Nb13Pd3 [Amm2, orthorhombic]; r2SCAN meta-GGA; mean Bader charge (Nb): 0.26 e; mean Bader charge (Pd): -1.14 e
Pd4Cu3Zn2 [P-3m1, trigonal]; r2SCAN meta-GGA; mean Bader charge (Pd): -0.36 e; mean Bader charge (Cu): 0.16 e; mean Bader charge (Zn): 0.49 e
Ba2Ga5Sn3 [C2/c]; r2SCAN meta-GGA; mean Bader charge (Ba): 1.28 e; mean Bader charge (Ga): -0.26 e; mean Bader charge (Sn): -0.42 e
Hf2TaRu5Si2 [P4/mbm, tetragonal]; r2SCAN meta-GGA; mean Bader charge (Hf): 1.80 e; mean Bader charge (Ta): 1.31 e; mean Bader charge (Ru): -1.20 e; mean Bader charge (Si): 0.54 e
Bi3InTa4O16 [P1]; r2SCAN meta-GGA; mean Bader charge (Bi): 2.05 e; mean Bader charge (In): 2.02 e; mean Bader charge (Ta): 3.03 e; mean Bader charge (O): -1.27 e
TiVF6 [R-3]; r²SCAN+U; mean Bader charge (Ti): 2.53 e; mean Bader charge (V): 1.81 e; mean Bader charge (F): -0.72 e
BaAu2Zn [R-3m, rhombohedral]; r2SCAN meta-GGA; mean Bader charge (Ba): 1.33 e; mean Bader charge (Au): -0.85 e; mean Bader charge (Zn): 0.37 e
Y4Rh2Pd [I-42d, tetragonal]; r2SCAN meta-GGA; mean Bader charge (Y): 1.56 e; mean Bader charge (Rh): -2.18 e; mean Bader charge (Pd): -1.87 e
Mn3Ge [Pm-3n]; r2SCAN meta-GGA; mean Bader charge (Mn): 0.31 e; mean Bader charge (Ge): -0.94 e
LaSCl [P4/nmm, tetragonal]; r²SCAN+rVV10; mean Bader charge (La): 2.01 e; mean Bader charge (S): -1.22 e; mean Bader charge (Cl): -0.78 e
Mn2Pt5Sn [Pbam, orthorhombic]; r2SCAN meta-GGA; mean Bader charge (Mn): 1.07 e; mean Bader charge (Pt): -0.62 e; mean Bader charge (Sn): 0.95 e
Sr2LaPaS6 [R3, rhombohedral]; r²SCAN+rVV10; mean Bader charge (Sr): 1.57 e; mean Bader charge (La): 1.94 e; mean Bader charge (Pa): 2.39 e; mean Bader charge (S): -1.24 e
NaHg2O2Br [P6222, hexagonal]; r2SCAN meta-GGA; mean Bader charge (Na): 0.89 e; mean Bader charge (Hg): 0.90 e; mean Bader charge (O): -1.02 e; mean Bader charge (Br): -0.65 e
Ba3Fe2IrO9 [P-3m1]; r²SCAN+U; mean Bader charge (Ba): 1.60 e; mean Bader charge (Fe): 1.89 e; mean Bader charge (Ir): 2.19 e; mean Bader charge (O): -1.19 e
La6P5 [C2/m, monoclinic]; r²SCAN+rVV10; mean Bader charge (La): 1.54 e; mean Bader charge (P): -1.81 e
Cs4AgAuSb2 [C2/m]; r²SCAN+rVV10; mean Bader charge (Cs): 0.70 e; mean Bader charge (Ag): -0.31 e; mean Bader charge (Au): -0.72 e; mean Bader charge (Sb): -0.88 e